intermediate of the gas-phase ligand exchange Rh(MeCp)(chd) + Al(CH3)3 → Rh(CH3)(chd) + Al(MeCp)(CH3)2, singlet, with both the old and the new bonds; chd: 1,3-cyclohexadiene by ωB97X-D3(BJ) => Al–C distance (bond formed in the reaction) 2.16 angstrom, Al-C MBO (bond formed on reaction) 0.76
reactant complex (RC) of the protolysis Al(CH3)2F(g) + HF(g) → Al(CH3)F2(g) + CH4(g), 2S+1 = 1 by ωB97X-D3(BJ) => Al-C internuclear distance for the bond broken in going from reactants to products 1.94 angstrom, MBO(Al–C) for the bond broken during the reaction 1.08, H-F internuclear distance for the bond broken in going from reactants to products 0.96 angstrom, MBO(H–F) for the bond broken during the reaction 0.83, Al–F distance (bond formed in the reaction) 2.10 angstrom, Al-F MBO (bond formed on reaction) 0.33